Simulation summary

first transition state for cleavage of the Si–Ge bond in the SiGe cluster model SiH2(GeH3)-GeH3 by HF2⁻ in aqueous solution, 2 further explicit waters, etchant at 1 mol/L, associative path; at this point: Si-F forms
functional: ωB97M-V/SMD//B3LYP-D4
Wiberg bond order (WBO) of the silicon–germanium bond to the leaving group: 0.98
intrinsic atomic orbital partial charge on the central silicon atom: 0.49 e
IAO-derived partial atomic charge on the Ge being displaced: 0.20 e
Wiberg bond index of the forming Si–F bond: 0.19

second TS in the aqueous Si-Ge bond-breaking reaction between HF and the Si(GeH3)(OH)F-GeH3 cluster model of SiGe, 3 further explicit waters, etchant at 1 mol/L, associative path; at this point: Si-Ge breaks
functional: ωB97M-V/SMD//B3LYP-D4
Wiberg bond order (WBO) of the silicon–germanium bond to the leaving group: 0.17
intrinsic atomic orbital partial charge on the central silicon atom: 1.59 e
IAO-derived partial atomic charge on the Ge being displaced: -0.38 e